Computed values

r2SCAN run on C1 Ge10 Si5 (#1), neutral Si monovacancy (VSi) (site 1 of 5), 32-atom supercell finished: DOS within ~0.4 eV of EF = 0.099 states/eV per atom
LDA run on Ti4SnBiN2 (P-6m2), neutral N vacancy, 32-atom cell finished: DOS within ~0.4 eV of EF = 0.683 states/eV per atom
HSE06 run on Ag1 Cu9 Pd2 Sn4 (#6) finished: DOS within ~0.4 eV of EF = 0.236 states/eV per atom
r2SCAN run on Ba2 Bi5 Ga1 (#107), Sb substitutional on Bi (SbBi) (12-fold site), 1 out of 20 (remark: doubtful) finished: DOS within ~0.4 eV of EF = 0.432 states/eV per atom